Calculated properties

Crystal & Case & Method & Remark & Result \\
\hline
thermal ALD of RuAl on Al/Ru-terminated RuAl(110) from Ru(acac)2(CO)2, then Al(CH3CH(CH2)CH3)3 & doses: 10 Pa for 2 s then 100 Pa for 10 s, with 5 s purges, acac: acetylacetonate & a mean-field microkinetic model on RPBE//rev-vdW-DF2 (worse than guessing on published processes) & this model missed its lab check; the model has no sink for the precursor's carbon, so any that stays limits growth; no growth of RuAl, with solid C favoured; that may be false, as this functional puts deposition too far uphill & net growth per cycle of aluminum at a deposition temperature of 300 °C 0.0088 atoms/nm²; net growth per cycle of ruthenium at a deposition temperature of 300 °C 0.00 atoms/nm²; net growth per cycle of aluminum at a deposition temperature of 400 °C 0.025 atoms/nm²; net growth per cycle of ruthenium at a deposition temperature of 400 °C 0.00 atoms/nm² \\
thermal ALD of CuAl2 on Al/Cu-terminated θ-CuAl2(101) from Cu(acac)2, then AlCl3, then H2 & doses: 10 Pa for 2 s then 100 Pa for 10 s then 100 Pa for 10 s, with 5 s purges, acac: acetylacetonate & a mean-field microkinetic model on RPBE//rev-vdW-DF2 (worse than guessing on published processes) & this model missed its lab check; growth from the precursor alone may be false; the precursor already loosens a ligand as it lands; the model has no sink for the precursor's carbon, so any that stays limits growth; some by-products' volatility is assumed; saturation is unsure, as dense layers rebuild the surface; no growth of CuAl2; that may be false, as this functional puts deposition too far uphill & net growth per cycle of aluminum at a deposition temperature of 400 °C -0.12 atoms/nm²; net growth per cycle of copper at a deposition temperature of 400 °C -0.059 atoms/nm² \\